Computed values

clean adatom/rest-atom reconstructed Si(111)-(2×2) after uptake of 0.7 HCl/nm², surface unit cell of 1.53 nm² by r²SCAN+rVV10 (remark: a rebuilt layer, which a real surface needn't reach; from a provisional projection) → mean H-Si ICOHP for added hydrogen bonded to 1 Si -5.96 eV, ICOBI bond index of the H–Si bonds, averaged over added H with Si coordination number 1 0.94